First-principles data

- Na2NiPd2 [C2/m]: HISS density of states within about 0.4 eV of the Fermi level 0.188 states/eV per atom, spin polarisation near the Fermi level -3.15 %, largest spin moment on one atom 0.999 μB
- CuInY [P63/mmc]: AM05 volume 21 Å³/atom